DFT results

Formula, System, Theory, Remark, "Eb(H) referenced to H interstitial 5.2 Å inside a-Al2O3, bound > 0, EF = EV of a-InGaZnO4 [eV]", "Eb(H) referenced to H interstitial 5.2 Å inside a-Al2O3, bound > 0, EF = EC of a-InGaZnO4 [eV]"
O-deficient site (V_O) with added H close to the a-Al2O3/a-InGaZnO4 interface, 5.1 Å into the a-Al2O3 from interface 1, r²SCAN, one site in one model; a nearby site is lower; a lower state of another sort isn't counted; a lower structure may be missing; the passivant doesn't stay bonded at the defect; not checked against measurements, 0.67, 0.67